Task: estimate the r²SCAN result for In2Ga2As3Sb (Cm).
Answer: a-axis length 14.17 Å, b 4.242 Å, c 7.363 Å, density 5.454 g/cm^3, avg. NN distance r_NN 2.555 Å and β angle of the conventional unit cell 99.97 deg

Q: What does r²SCAN give for trigonal Ba2CaS3 (P-3m1, No. 164)?
A: The average volume per atom is 29.6 Å^3/atom.